{"compound": "near-interface Si vacancy in a pseudomorphic Si0.5Ge0.5/Si(001) heterostructure", "system": "0.7 Å on the Si side of interface 1, site with 1 Ge and 3 Si bonded neighbours", "method": "TASK", "remark": "one site in one model; the defect moves or rebonds away from this site; the same calculation in HSE06 missed its lab check", "defect transition level (-1/-2) above EV of Si0.5Ge0.5 [eV]": 0.41}
{"compound": "a Ge dangling bond (backed by two Si and one Ge) near the interface of SiO2 on relaxed Si0.5Ge0.5(001)", "system": "0.5 Å into the Si0.5Ge0.5 from interface 2", "method": "TASK", "remark": "one site in one model; one charge is only metastable; the same calculation in HSE06 failed its lab check on Si and SiC", "defect transition level (+1/0) above EV of Si0.5Ge0.5 [eV]": -0.88, "defect transition level (0/-1) above EV of Si0.5Ge0.5 [eV]": -0.04}
{"compound": "Si dangling-bond defect backed by Ge, O and Si, one each, near the interface of HfO2/SiO2 on Si0.5Ge0.5(001) strained to Si", "system": "0.6 Å into the Si0.5Ge0.5 from interface 1, its upper (001) face against SiO2", "method": "DFT-HSE06", "remark": "one site in one model; one charge is only metastable; this method failed its lab check on Si and SiC", "defect transition level (+1/0) above EV of Si0.5Ge0.5 [eV]": -0.01, "defect transition level (0/-1) above EV of Si0.5Ge0.5 [eV]": 0.83}